We ran r2SCAN+rVV10 on Pca2₁ ZrO2 with 3.12% Co on cation sites, compensated by vacancies on 1.56% of O sites (no applied stress, one SQS realization with cell contents Zr31CoO63) and found that its average transverse effective charge Z*T of Co is 2.30 e, its average transverse effective charge Z*T of Zr is 5.36 e and its average transverse effective charge Z*T of O is -2.67 e. We ran r2SCAN+rVV10 on Pca2₁ Hf0.5Zr0.5O2 with 3.12% Co on cation sites, compensated by vacancies on 1.56% of O sites (no applied stress, one SQS realization with cell contents Zr16Hf15CoO63) and found that its average transverse effective charge Z*T of Co is 2.28 e, its average transverse effective charge Z*T of Hf is 5.23 e, its average transverse effective charge Z*T of Zr is 5.31 e and its average transverse effective charge Z*T of O is -2.63 e. When Pca2₁ ZrO2 with 9.38% Co on cation sites, compensated by vacancies on 4.69% of O sites (no applied stress, one SQS realization with cell contents Zr29Co3O61) is calculated with r2SCAN+rVV10, the average transverse effective charge Z*T of Co is 2.25 e, the average transverse effective charge Z*T of Zr is 5.30 e and the average transverse effective charge Z*T of O is -2.63 e. When the tetragonal (P42/nmc) phase of Hf0.5Zr0.5O2 doped with Co on 6.25% of cation sites, with 3.12% of the O sites vacant for charge compensation (no applied stress, one SQS realization with cell contents Hf15Zr15Co2O62) is calculated with r2SCAN+rVV10, the average transverse effective charge Z*T of Co is 2.31 e, the average transverse effective charge Z*T of Hf is 5.23 e, the average transverse effective charge Z*T of Zr is 5.34 e and the average transverse effective charge Z*T of O is -2.63 e. When Hf0.5Zr0.5O2:Co (9.38 cat%) in the monoclinic P21/c phase with compensating V_O on 4.69% of sites (no applied stress, one SQS realization with cell contents Zr15Hf14Co3O61) is calculated with r2SCAN+rVV10, the average transverse effective charge Z*T of Co is 2.24 e, the average transverse effective charge Z*T of Hf is 5.08 e, the average transverse effective charge Z*T of Zr is 5.20 e and the average transverse effective charge Z*T of O is -2.56 e.